compound; case; method; minimum Rh-Rh interatomic distance in the cluster [Å]; shortest interatomic distance to H in the surface [Å]; net Bader charge of the cluster [e]; μ_spin(cluster), Hirshfeld [μB]; adhesion energy from a single-point free-cluster reference at the supported geometry (positive if bound) [eV]
a 6-atom Rh cluster on α-cristobalite SiO2(101) with 4.9 Si-CH3 per nm²; lowest heaped or upright form; r2SCAN+rVV10; 2.48; 1.95; 0.11; 5.8; 1.70